First-principles data

HgGeF6 (R-3), neutral Ge-on-Hg antisite, 32-atom cell, from the pure elements; r2SCAN-L (remark: doubtful: it includes the strain energy of another functional's geometry); formation energy -1.30 eV